* intermetallic FeCoGa (I4mm, tetragonal), (100) surface plane, film thickness 7.1 Å: GGA-PBEsol work function 4.28 eV
* indium hafnium zirconium nitride (InHf₂Zr₃N₄) (C2/m, monoclinic): PET-MAD-S 1.6 (machine-learned potential) shear modulus (Hill average) 78.18 GPa, Young's modulus (Hill average) 202.6 GPa, highest zone-centre vibration of the computed cell 695.3 cm⁻¹, energy of mixing from InHf5N4 and InZr5N4 in the C2/m structure -11.52 meV/atom, Poisson's ratio (Hill average) 0.296, longitudinal speed of sound in a polycrystal 5.460 km/s
* Ge₂SbSe₃ (P2₁/m, monoclinic), free-standing 2D crystal, 2 layers thick: rVV10 density of states within about 0.2 eV of the Fermi level 0.231 states/eV per atom
* cadmium mercury zinc sulfide (CdHgZnS₃) (P2₁, monoclinic), (100) surface plane, film thickness 6.0 Å: SevenNet-0 (machine-learned potential) surface energy 0.27 J/m2
* titanium niobium nitride (TiNb₂N₃) (P6̄m2, hexagonal): MS-PBEl density of states within about 0.4 eV of the Fermi level 0.436 states/eV per atom
* antifluorite Mg2Ge (Fm-3m), P substituting for Mg, 1 in 16: vdW-DF-C09 (remark: doubtful) net spin moment of the cell 0.333 μB, largest spin moment on one atom 0.108 μB
* W₃TaS₆Se₂ (Pmm2, orthorhombic), Br substitutional on Se (Br_Se), substitution level 1/4: DFT-LDA density of states within about 0.4 eV of the Fermi level 0.168 states/eV per atom
* CaHOF (Pmn2₁, orthorhombic), (100) surface plane, film thickness 7.0 Å: r²SCAN+rVV10 electron affinity 1.36 eV